{"compound": "Rb2PbCe2S6", "space_group": "C2/m", "method": "r2SCAN+rVV10 shifted to the HSE06 gap", "refractive index at long wavelengths": 2.36, "electronic permittivity": 5.59, "refractive index at 589 nm": 2.75, "birefringence at long wavelengths": 0.310, "birefringence at 589 nm": 0.649, "onset of direct absorption at 1 per μm [eV]": 2.07}
{"compound": "ZrNbMn", "space_group": "I4mm", "method": "r2SCAN", "plasma frequency [eV]": 3.55, "rms Fermi velocity [×10⁵ m/s]": 4.06, "resistivity times mean free path [×10⁻¹⁶ Ω m²]": 17.1, "lowest plasma frequency [eV]": 2.68, "highest plasma frequency [eV]": 3.92, "resistivity times mean free path along best axis [×10⁻¹⁶ Ω m²]": 14.3}
{"compound": "TiNi4Ga", "space_group": "C2/m", "method": "r2SCAN", "absorption of a small sphere in water (400 to 700 nm) [μm²/μm³]": 11, "absorption of a small sphere in water (700 to 1350 nm) [μm²/μm³]": 5.2}
{"compound": "Mg2Pd3Au2", "space_group": "C2/m", "method": "r2SCAN", "interband ε2 (3 eV)": 9.5, "interband ε2 (5 eV)": 4.9}